First-principles data

- Si3As4S12 [P-43m]: DFT (r2SCAN) ρ 1.60 g/cc, cohesive energy of the solid 3.45 eV atom⁻¹
- GdRe4GeB [Cmmm]: DFT (r2SCAN) ρ 15.11 g/cc, E_compound − E_competing phases 130 meV atom⁻¹, cohesive energy of the solid 6.58 eV atom⁻¹, total density of states (TDOS) at EF 0.34 per eV per atom